Calculated properties

monoclinic LaMoO4F (P21/c) | r2SCAN + SOC | energy separation of the spin-split valence bands: 0.00 meV | α (VB spin splitting): 0.00 eV Å | spin-splitting energy ΔE (CB): 0.00 meV | CB spin-splitting coefficient α: 0.00 eV Å
monoclinic C8H10N4 (P21/c) | r2SCAN + SOC | energy separation of the spin-split valence bands: 0.00 meV | α (VB spin splitting): 0.00 eV Å | spin-splitting energy ΔE (CB): 0.00 meV | CB spin-splitting coefficient α: 0.00 eV Å
Li2AgSbS4 (I-4) | r2SCAN + SOC | energy separation of the spin-split valence bands: 0.00 meV | spin-splitting energy ΔE (CB): 0.00 meV
tetragonal C10H4Cl8N2Zn (P42nm) | r2SCAN + SOC | energy separation of the spin-split valence bands: 0.00 meV | spin-splitting energy ΔE (CB): 0.00 meV
triclinic ZnInCl3 (P1) | r2SCAN + SOC | energy separation of the spin-split valence bands: 1 meV | spin-splitting energy ΔE (CB): 64 meV
monoclinic CsKWS4 (P21/m) | r2SCAN + SOC | energy separation of the spin-split valence bands: 0.00 meV | α (VB spin splitting): 0.00 eV Å | spin-splitting energy ΔE (CB): 0.00 meV | CB spin-splitting coefficient α: 0.00 eV Å
trigonal KYCdCl6 (P-31c) | r2SCAN + SOC | energy separation of the spin-split valence bands: 0.00 meV | α (VB spin splitting): 0.00 eV Å | spin-splitting energy ΔE (CB): 0.00 meV | CB spin-splitting coefficient α: 0.00 eV Å
NaP (P212121) | r2SCAN + SOC | energy separation of the spin-split valence bands: 3 meV | spin-splitting energy ΔE (CB): 0.00 meV
BaHf(PO4)2 (P-3m1) | r2SCAN + SOC | energy separation of the spin-split valence bands: 0.00 meV | α (VB spin splitting): 0.00 eV Å | spin-splitting energy ΔE (CB): 0.00 meV | CB spin-splitting coefficient α: 0.00 eV Å
C3H4N4O (P21/c) | r2SCAN + SOC | energy separation of the spin-split valence bands: 0.00 meV | α (VB spin splitting): 0.00 eV Å | spin-splitting energy ΔE (CB): 0.00 meV | CB spin-splitting coefficient α: 0.00 eV Å
monoclinic TlUVO6 (C2) | r2SCAN + SOC | energy separation of the spin-split valence bands: 260 meV | spin-splitting energy ΔE (CB): 8 meV | CB spin-splitting coefficient α: 0.05 eV Å
cubic Ba2BiInO6 (Pn-3) | r2SCAN + SOC | energy separation of the spin-split valence bands: 0.00 meV | α (VB spin splitting): 0.00 eV Å | spin-splitting energy ΔE (CB): 0.00 meV | CB spin-splitting coefficient α: 0.00 eV Å
tetragonal In2AlP3 (I-4m2) | r2SCAN + SOC | energy separation of the spin-split valence bands: 0.00 meV | spin-splitting energy ΔE (CB): 0.00 meV
orthorhombic NaSb3O4Cl2 (Amm2) | r2SCAN + SOC | energy separation of the spin-split valence bands: 3 meV | spin-splitting energy ΔE (CB): 47 meV | CB spin-splitting coefficient α: 0.64 eV Å
cubic P2SeO7 (Pa-3) | r2SCAN + SOC | energy separation of the spin-split valence bands: 0.00 meV | α (VB spin splitting): 0.00 eV Å | spin-splitting energy ΔE (CB): 0.00 meV | CB spin-splitting coefficient α: 0.00 eV Å
monoclinic AgAuCl6 (C2/m) | r2SCAN + SOC | energy separation of the spin-split valence bands: 0.00 meV | α (VB spin splitting): 0.00 eV Å | spin-splitting energy ΔE (CB): 0.00 meV | CB spin-splitting coefficient α: 0.00 eV Å
triclinic C15H30O4 (P1) | r2SCAN + SOC | energy separation of the spin-split valence bands: 0.00 meV | spin-splitting energy ΔE (CB): 0.00 meV
As2SO6 (P21212) | r2SCAN + SOC | energy separation of the spin-split valence bands: 0.00 meV | spin-splitting energy ΔE (CB): 13 meV | CB spin-splitting coefficient α: 0.19 eV Å
LiAcCd2O4 (Cmcm) | r2SCAN + SOC | energy separation of the spin-split valence bands: 0.00 meV | α (VB spin splitting): 0.00 eV Å | spin-splitting energy ΔE (CB): 0.00 meV | CB spin-splitting coefficient α: 0.00 eV Å
orthorhombic NaMg2TcN4 (Pmn21) | r2SCAN + SOC | energy separation of the spin-split valence bands: 1 meV | spin-splitting energy ΔE (CB): 0.00 meV
monoclinic Cs3Nb2S11 (P21/c) | r2SCAN + SOC | energy separation of the spin-split valence bands: 0.00 meV | α (VB spin splitting): 0.00 eV Å | spin-splitting energy ΔE (CB): 0.00 meV | CB spin-splitting coefficient α: 0.00 eV Å
rhombohedral AlGeSe (R-3m) | r2SCAN + SOC | energy separation of the spin-split valence bands: 0.00 meV | α (VB spin splitting): 0.00 eV Å | spin-splitting energy ΔE (CB): 0.00 meV | CB spin-splitting coefficient α: 0.00 eV Å
NaVTeO5 (P21/c) | r2SCAN + SOC | energy separation of the spin-split valence bands: 0.00 meV | α (VB spin splitting): 0.00 eV Å | spin-splitting energy ΔE (CB): 0.00 meV | CB spin-splitting coefficient α: 0.00 eV Å
trigonal LiCdGaF6 (P-31c) | r2SCAN + SOC | energy separation of the spin-split valence bands: 0.00 meV | α (VB spin splitting): 0.00 eV Å | spin-splitting energy ΔE (CB): 0.00 meV | CB spin-splitting coefficient α: 0.00 eV Å